Ga2Al3As4Bi (#160) by PBE+D3(BJ) => average volume per atom 25 Å³/atom
In4Ga4S3Se5 (P3m1), +4.5% shear strain between [1-100] and [0001] by HSE06@PBE => calculated lowest direct band-gap energy E_dir 1.215 eV